{"compound": "AgMgCl₃(112̄0) surface", "space_group": "#148", "system": "thickness t = 13.0 Å", "method": "DFT-HSE06", "surface formation energy [J/m2]": 0.17}
{"compound": "ordered Cs₀.₅Rb₁.₅CuAs", "space_group": "#6", "method": "DD-r2SCANH", "calculated largest gap near E_F [eV]": 2.017, "calculated ε(lowest unoccupied) − ε(highest occupied) [eV]": 2.017}
{"compound": "Ba2CN2Br2", "space_group": "C2/m", "system": "neutral Ba vacancy, 28-atom cell", "method": "DFT-r2SCAN", "average outward displacement of the defect's nearest neighbors [Å]": 0.451, "maximum host-atom displacement [Å]": 0.463}
{"compound": "AgPt₇", "space_group": "#225", "system": "neutral Hᵢ center, 32-atom simulation cell", "method": "DFT-HSE06", "N(E) within ~0.4 eV of E_F [states/eV per atom]": 0.869}
{"compound": "ordered Hg₀.₅Zn₀.₅S", "space_group": "#160", "system": "neutral V_S center (next to 1 Hg and 3 Zn), 28-atom simulation cell", "method": "DFT-HSE06", "average outward displacement of the defect's nearest neighbors [Å]": -0.043, "maximum host-atom displacement [Å]": 1.648}
{"compound": "ZnBaP₂O₇", "space_group": "#2", "system": "Ga_Zn center, 1-in-4 replacement", "method": "r2SCAN+D3(BJ)-ATM", "remark": "doubtful: it includes the strain energy of another functional's geometry", "substitutional energy [eV]": 1.66}
{"compound": "Al₈Cu₂IrRu", "space_group": "#21", "system": "Pb_Al center (next to 11 Al, 2 Cu, 1 Ir and 1 Ru), 1-in-24 replacement", "method": "DFT-PBEsol", "substitutional energy [eV]": 1.31}
{"compound": "ordered Cd₀.₂₅Zn₀.₇₅S₀.₇₅Se₀.₂₅", "space_group": "#156", "system": "neutral Zn_Cd center (next to 1 S and 3 Se), pure-element reservoirs, 48-atom supercell", "method": "DFT-PBEsol", "E_f [eV]": -0.52}
{"compound": "In₅Ag₈Ni", "space_group": "#38", "method": "PET-OMat-S (machine-learned potential)", "E_f [eV per atom]": -0.01}
{"compound": "InPtRhSc(100) surface", "space_group": "#119", "system": "thickness t = 8.5 Å", "method": "DFT-HSE06", "N(E) within ~0.2 eV of E_F [states/eV per atom]": 0.292}
{"compound": "Ba₃AsClBr₂", "space_group": "#123", "method": "DFT-HSE06", "atomic volume [Å³/atom]": 40.4}
{"compound": "cubic Sc₂O₃", "space_group": "#206", "expt.": "band gap 5.7 eV", "method": "HSE12s", "calculated largest gap near E_F [eV]": 6.172, "calculated ε(lowest unoccupied) − ε(highest occupied) [eV]": 6.172}
{"compound": "ordered Na₀.₅Li₀.₅HS", "space_group": "#5", "system": "As_S center, 1-in-8 replacement", "method": "SOGGA", "remark": "doubtful: the result may have an error that comes from the set-up or the analysis", "maximum local spin moment [μB]": 0.354}
{"compound": "ordered GaAs₀.₅Sb₀.₅", "space_group": "#1", "system": "Ge_Ga center (site 8 of 8), 1-in-16 replacement", "method": "DFT-r2SCAN", "remark": "doubtful", "substitutional energy [eV]": 1.35}
{"compound": "BiNa₂Rb", "space_group": "#59", "method": "DFT-PBEsol", "G_VRH [GPa]": 6.54, "VRH-averaged elastic modulus E [GPa]": 16.47, "Poisson's ratio (Hill)": 0.260, "polycrystalline longitudinal sound velocity [km/s]": 2.314, "polycrystalline shear wave velocity [km/s]": 1.318, "Debye temperature Θ_D from the average sound velocity [K]": 130.2}
{"compound": "SnCd₂Ag₂Au₄", "space_group": "#12", "method": "DFT-PBEsol", "remark": "doubtful: the cell and its end members may not have kept one structure", "excess enthalpy over a mechanical mixture of C2/m Au₄Ag₂Cd₃ and C2/m Au₄Ag₂Sn₃ [meV/atom]": 6.005}